Computed values

Calculations on cubic perovskite BaVO3 with PBEsol yield a density of states within about 0.2 eV of the Fermi energy of 0.339 states/eV per atom, a DOS spin polarization near E_F of 11.53 % and a largest atomic spin magnetic moment of 0.269 μB. With TASK, we obtain for TiAl3-type Pd3In in I4/mmm (+3% uniaxial strain along [100]) a density of states within about 0.2 eV of the Fermi energy of 0.322 states/eV per atom and a ⟨v_F⟩ of 7.996 10⁵ m/s. Calculations on K2TaBr6 in No. 225 (-1.2% [110] uniaxial strain) with r2SCAN+SOC yield a density of states within about 0.2 eV of the Fermi energy of 0.845 states/eV per atom. Calculations on Cu2SnSb in No. 187 (lattice fixed to that of Ni2SnSb) with TPSS yield a density of states within about 0.2 eV of the Fermi energy of 0.344 states/eV per atom.